Computed values

## clean GaN(11-20), reaction Be (adatom) + Ga (top layer) → Be (top layer) + Ga (adatom) (incorporation of an adatom), 1.14 nm² cell
r2SCAN+rVV10 results
avg. Be-substrate bond distance (adatom): 2.33 Å
d_avg(Be–host) for the bonds of top-layer Be: 1.67 Å